clean Ru(0001) surface, O atom (bonded to C, and to 2 Ru of the surface) of intact adsorbed MeCHO, coverage 0.99 per nm² by r²SCAN ΔSCF on r²SCAN+rVV10 geometries (remark: not checked against measurements; at best metastable, as a reacted form is lower) -> core-level O 1s binding-energy shift (relative to O bonded to C in gaseous MeCHO, after adding the adsorbate-free surface's work function) -2.48 eV, initial-state part of the O 1s shift (relative to O bonded to C in gaseous MeCHO, after adding the adsorbate-free surface's work function) 2.00 eV, final-state (screening) part of the O 1s shift (relative to O bonded to C in gaseous MeCHO, after adding the adsorbate-free surface's work function) -4.48 eV
am-InGaZnO4, O atom (bonded to 1 In and 3 Zn; to 1 In and 2 Zn without the defect; 2.60 Å from the defect) at interstitial H (charge -1; as H on metal; nearest metals Zn at 1.8 Å, Ga at 1.8 Å, In at 2.1 Å, In at 2.7 Å and Zn at 3.1 Å) by HSE06 on r²SCAN geometries (remark: such values missed their lab check; a learned potential made the glass; usually not the lowest form at this charge) -> ¹⁷O C_Q -3.77 MHz
substitutional N at the O site in a-InGaZnO with In:Ga:Zn = 2:1:2, at an O site originally bonded to Ga at 1.82 Å, Ga at 1.85 Å, Zn at 1.98 Å by r2SCAN (remark: a learned potential made the glass; not checked against measurements, and a related check on crystals missed; a single hole may be bound too weakly; one site in one model) -> E_c − ε(+/0) 0.72 eV, E_c − ε(0/−) 0.27 eV, ε(+/0) − E_v 0.44 eV, ε(0/−) − E_v 0.89 eV
fifth transition state in the aqueous cleavage of the Si-N bond of SiF3-NHSiH3 (a cluster model of silicon nitride) by F⁻ with NH4⁺, 3 further explicit waters, etchant at 1 mol/L, its parts already together, associative path; at this point: Si-N breaks by B3LYP-D4/C-PCM -> length of the Si–N bond to the leaving group 3.158 Å, abs(ν_imag) 62 cm⁻¹
clean (111) face of CoSi2 exposing a Si-Co-Si triple layer, reaction Hf(NMe2)4 → C8H23HfN4* + H* (by C-H scission; Hf(NMe2)4 = tetrakis(dimethylamido)hafnium), 1.10 nm² cell by r²SCAN+rVV10 (remark: this method missed its lab check on barriers) -> activation barrier from the adsorbed state 1.28 eV, ΔE_TS (vs. separated reactants) -2.61 eV
exchange reaction TaBr5(g) + AlH3(g) → TaHBr4(g) + AlH2Br(g) by ωB97M-V//ωB97X-D3(BJ) (remark: not checked against measurements) -> enthalpy change from reactants to products at 298 K -54.0 kJ/mol, Gibbs free energy of reaction at 100 °C and 1 bar -65.0 kJ/mol, Gibbs free energy of reaction at 200 °C and 1 bar -68.1 kJ/mol, Gibbs free energy of reaction at 300 °C and 1 bar -71.1 kJ/mol, Gibbs free energy of reaction at 400 °C and 1 bar -74.2 kJ/mol
pair of neutral Zn and Rh atoms in vacuum, lowest electronic state found, spin-unrestricted by scalar-relativistic r²SCAN -> ⟨S**2⟩ at r = 0.3 Å 0.75, ⟨S**2⟩ at r = 0.35 Å 3.76, ⟨S**2⟩ at r = 0.4 Å 3.76, ⟨S**2⟩ at r = 0.45 Å 3.76, ⟨S**2⟩ at r = 0.5 Å 0.76, ⟨S**2⟩ at r = 0.6 Å 0.76
SiF4-adsorbed hydroxylated m-HfO2 (-111) surface, 2.3 bridging and 2.3 terminal OH groups/nm², coverage 0.76 per nm², intact by rev-vdW-DF2//r²SCAN+rVV10 (remark: not checked against measurements) -> electronic adsorption energy ΔE_ads, exothermic negative -1.75 eV
the gas-phase dissociation Ir(SiH3)⁺ (rearranged) → Ir + SiH3⁺ by ωB97M-V//ωB97X-D3(BJ) (remark: not checked against measurements) -> 0 K dissociation energy 3.92 eV
NiAl in Pm-3m, under a constant hydrostatic tension of 2 GPa, in tension along [111], other stresses relaxed, stress and strain counted from the hydrostatic state by r2SCAN (remark: past the first instability in r2SCAN) -> lateral strain normal to both the tensile axis and [1-10] at 12.5% elongation -2.3 %, lateral strain normal to both the tensile axis and [1-10] at 15% elongation -2.8 %, lateral strain normal to both the tensile axis and [1-10] at 17.5% elongation -3.3 %, lateral strain normal to both the tensile axis and [1-10] at 20% elongation -3.8 %, lateral strain normal to both the tensile axis and [1-10] at 22.5% elongation -4.2 %, lateral strain normal to both the tensile axis and [1-10] at 25% elongation -4.7 %
ZnSe in F-43m, slip by 1/6[11-2] on (111), in the glide set by PBEsol on r²SCAN geometries (remark: not checked against measurements) -> unstable stacking energy, atoms relaxed only perpendicular to the fault plane 750 mJ/m², γ-surface energy at the full slip vector, atoms relaxed only perpendicular to the slip plane 19.4 mJ/m²
amorphous TiO2 with 4.1 OH per nm², reaction O-H* + HfCp(NMe2)3 → O-Hf(C5H5)(NMe2)2* + HNMe2 (HfCp(NMe2)3 = (cyclopentadienyl)tris(dimethylamido)hafnium), 1.46 nm² cell, gas at 10 Pa by transition-state theory on r²SCAN+rVV10 (remark: not checked against measurements; an upper limit; one patch of a glass that a learned potential made) -> Arrhenius desorption energy E_des of the gaseous product, T = 250 °C 1.37 eV, base-10 logarithm of the Arrhenius A factor for release of the gaseous product from the surface, in s⁻¹, at 250 °C 18.3, base-10 logarithm of the product desorption rate constant in s⁻¹ at 250 °C 5.1
single Sn atom on suspended single-layer GaSe with one V_Se in the top face by HSE06+rVV10 on r²SCAN+rVV10 geometries (remark: the same calculation in r2SCAN+rVV10 missed its lab check; may not be converged) -> E_bind at the most favourable binding site, free-atom reference, positive when bound 3.43 eV, relative energy of the permeation transition state (reference: isolated atom) -0.70 eV, most favourable site energy, adatom on the perfect sheet taken as zero -2.59 eV, energy change from an adatom on the pristine sheet to the transition state for crossing the sheet 0.14 eV
single Cu adatom on Co(0001) with Mo in a quarter of its top layer by r²SCAN+rVV10 (remark: this method missed its lab check on metal adatoms; the added element's arrangement is assumed) -> adsorption energy referenced to the isolated gas-phase atom (negative if bound) -3.604 eV
W in Im-3m, nitrogen interstitial at an edge dislocation with Burgers vector b = 1/2⟨111⟩, Burgers vector 1/2⟨111⟩, line along ⟨112⟩, glide plane (110), one defect per 7.7 Å of line by PBEsol -> d_NN(N) in the bulk 1.93 Å, Löwdin charge of N in the bulk -0.62 e
perovskite-structured BaSnO3, (111) film at 0% biaxial strain, space group R-3c, pseudocubic axes a ≤ b ≤ c by PBEsol (remark: the same calculation in PBEsol on the r2SCAN+rVV10 structure missed its lab check; its symmetry isn't settled; the gap is narrow, which makes responses unsure) -> ε_∞ along a 4.99, relative permittivity at optical frequencies for E ∥ b 4.99, clamped-ion dielectric constant in the c direction 5.00